DFT results

triclinic Cu-Au compound Cu5Au4 (space group P-1, No. 2) by r2SCAN → colour CIELAB (L*) 83, colour CIELAB (a*) 1, colour CIELAB (b*) 9, colour CIELAB (C*) 9
orthorhombic barium uranium copper arsenide BaUCuAs3 (space group Cmcm, No. 63) by r²SCAN+rVV10 → mean Bader basin volume (Ba) 27.1 Å³, mean Bader basin volume (U) 20.0 Å³, mean Bader basin volume (Cu) 14.6 Å³, mean Bader basin volume (As) 29.2 Å³
orthorhombic Mg-Pd-Sn compound Mg2Pd3Sn (space group Cmmm, No. 65) by r2SCAN → mean Bader basin volume (Mg) 5.6 Å³, mean Bader basin volume (Pd) 23.2 Å³, mean Bader basin volume (Sn) 18.1 Å³
Y2Zn2In3 (space group Cmcm) by r2SCAN → electrons per atom (filled shells, Y 4d) 2.1, band centre from the Fermi level (filled shells, Y 4d) -1.91 eV, electrons per atom (filled shells, Zn 3d) 10, band centre from the Fermi level (filled shells, Zn 3d) -7.72 eV, electrons per atom (filled shells, In 5s) 1.2, band centre from the Fermi level (filled shells, In 5s) -6.13 eV
monoclinic Y4CO3 (space group P2/c, No. 13) by r2SCAN → elastic constant (C44) 110 GPa, elastic constant (C55) 108 GPa, elastic constant (C66) 98.4 GPa, elastic constant (C15) -17.2 GPa, elastic constant (C25) 10.4 GPa, elastic constant (C35) -2.2 GPa
orthorhombic PbBi2TeO8 (space group Cmmm, No. 65) by r2SCAN → formation energy -1.10 eV per atom
orthorhombic copper indium fluoride Cu2InF6 (space group Pnnm, No. 58) by r2SCAN → bulk over shear modulus 2.29, longitudinal sound speed 3.55 km/s, transverse sound speed 1.86 km/s, mean sound speed 2.08 km/s, Debye temperature 259 K, minimum lattice thermal conductivity 0.71 W/(m K)
orthorhombic KPH2S4 (space group I222, No. 23) by r²SCAN+SOC → valence spin splitting 0.00 meV, conduction spin splitting 0.00 meV